Calculated properties

CH3COOH adsorbed on clean InAs(110), molecular adsorbate, areal density 0.64 nm⁻² | rev-vdW-DF2//r²SCAN+rVV10 (remark: the same calculation in r2SCAN+rVV10 missed its lab check) | adsorption energy (negative if bound): -0.81 eV
HfB2 (P6/mmm), Bi migration by the vacancy mechanism, on Hf's site, paired with a vacancy of Hf, rich limits set by the pure elements or spontaneous vacancies, ignoring other compounds | PBEsol on r²SCAN geometries (remark: the same calculation in r2SCAN missed its lab check; may not be converged with the cell's size; an upper bound; diffusion in real samples may be far faster) | activation energy of diffusion with equilibrium vacancies (Hf-rich): 10.61 eV | activation energy of diffusion with equilibrium vacancies (B-rich): 7.38 eV
Sc at the Mo(110)/α-Al2O3(0001) coincidence interface with Al-terminated α-Al2O3, area per solute 0.77 nm², supercell with 11:4 surface cells, rotation angle 7.1°, in-plane strains in Al2O3 of 2.4% and -3.9% | RPBE (remark: not checked against measurements; an idealized interface, with no sites tried inside the Al2O3; the cell's two interfaces act on each other across the thin layer) | segregation energy from a substitutional site in bulk Mo (negative if bound) (most stable site): -2.56 eV
amorphous InGaZnO4 with 6.9 OH per nm², band of the bend of OH bonded to Ga (the higher in wavenumber of 2 such; one mode per cell) at the reacting site before the step O-H* + O-AlCl2* → (O)2AlCl* + HCl (earlier: AlCl3 monomer binds at O-H and loses Cl as HCl), 1.2 nm² cell | r²SCAN+rVV10 (remark: not checked against measurements; one small patch, and a learned potential made the glass; other bonds also changed, which the equation doesn't show) | infrared intensity (per cell, field normal to the surface): 0.1 km/mol
the gas-phase dissociation Zr(SiMe3)(OMe)3⁺ → Zr(OMe)3 + SiMe3⁺ | ωB97M-V//ωB97X-D3(BJ) (remark: not checked against measurements) | dissociation energy at 0 K: 1.75 eV
PFO(a) → PO(a) + F(a) on the Rh(100) facet | optB88-vdW//rev-vdW-DF2 (remark: not checked against measurements) | reaction energy (each species adsorbed separately): 0.05 eV
wurtzite Zn0.67Mg0.33O(0001) sandwiched between short-circuited Ti(0001) electrodes, film thickness 8 cation layers, ordered zigzag chains of the minor cation, hcp Ti constrained to the film's in-plane lattice, one domain | PBEsol with a finer k-mesh on r²SCAN+rVV10 geometries (remark: the same calculation in r2SCAN+rVV10 missed its lab check; an electrode reconstructed; an interface reacted; a band edge is near the Fermi level in r2SCAN+rVV10, so carriers may spill into the film; includes any change in the interface's bonding) | change in the electron barrier on polarization switching (pointing away from the electrode minus toward it): -0.18 eV
I_Ni defect 3.3 Å beneath the Ni/Si-terminated (010) surface of NiSi, indices refer to a cell with b < a < c | BEEF-vdW on rescaled rev-vdW-DF2 geometries (remark: the same calculation in rev-vdW-DF2 missed its lab check on pure metals; metastable, as a structure with a displaced host atom lies over 1 eV lower; reference state: metastable, as a structure with a displaced host atom lies lower) | segregation energy (from the like site 5.0 Å deep, negative if this site is favored): -0.31 eV
reaction Si3H8* → SiH3SiH2* + SiH3* on Si-terminated NbSi2(10-12) precovered with 7.8 CH3O per nm², supercell area of 1.53 nm² | r²SCAN+rVV10//rev-vdW-DF2 (remark: the same calculation in rev-vdW-DF2 missed its lab check on clean surfaces' barriers; the surface itself rearranges; an adsorbed state may be short-lived; the layer rearranges into a higher form than its reference, and a lower one may exist; only an estimate, as no saddle converged) | reverse activation barrier from the separately adsorbed products: 1.92 eV
Janus monolayer PbGeTe2 of SnS type with Ge–Te in the top sublayer and Pb–Te in the bottom sublayer, nonpolar reference, fully relaxed | r²SCAN+rVV10 (remark: not checked against measurements) | energy relative to the polar form: 100.10 meV per 4-atom cell
gaseous dmae, name: 2-dimethylaminoethoxyl radical | binary-encounter-Bethe (BEB) theory on Hartree-Fock orbitals with an ωB97M-V threshold (remark: not checked against measurements) | electron-impact ionization rate coefficient (Maxwellian electrons, kT = 2 eV): 3.3e-16 m³/s | electron-impact ionization rate coefficient (Maxwellian electrons, kT = 3 eV): 2.4e-15 m³/s
MoO2F2(ads) → MoOF2(ads) + O(ads) on Mo(110) at a C2H5 precoverage of 3.6 nm⁻², supercell area of 1.12 nm² | optB88-vdW//rev-vdW-DF2 (remark: the same calculation in rev-vdW-DF2 missed its lab check on clean surfaces' barriers; the layer rearranges into a higher form than its reference, and a lower one may exist) | activation barrier from the adsorbed reactant: 0.30 eV | energy of the transition state relative to the gas-phase reactant: -3.75 eV
Si, Sn_Si–Se_Si, charge +1, spin 1/2, about C3v symmetry, nucleus: Si with 4 Si at 2.36 Å, 5.81 Å from the atom with the most spin, mean of 6 alike | HSE06 (remark: probably depends on the cell's size; the isotropic part lacks core polarization) | principal ²⁹Si hyperfine value (smallest in size): -15.6 MHz | principal ²⁹Si hyperfine value (middle in size): -15.8 MHz | principal ²⁹Si hyperfine value (largest in size): -17.2 MHz
zinc oxide (ZnO), point defect Mo_Zn, total magnetization (μB): 1 for q = +3, 2 for q = +2 | HISS (remark: such values missed their lab check) | emission width at 0 K (electron capture at charge +3): 0.52 eV
RhAl (Pm-3m), Au migration by the vacancy mechanism, on Al's site, paired with a vacancy of Al | RPBE on r²SCAN geometries (remark: not checked against measurements) | solute-vacancy binding energy (positive if they attract): -0.11 eV
phosphosilicate glass with one P to eight Si (modelled as Si32P4O74), reaction Si-O + H2S → Si-SH + H-O of one molecule with one Si-O bond, lowest found in a search over such bonds | r²SCAN on r²SCAN+rVV10 geometries (remark: the same calculation in r2SCAN+rVV10 missed its lab check on reaction energies; the glass is a bond-switching model) | reaction energy (from the free gas and the empty glass, negative if favourable): 0.38 eV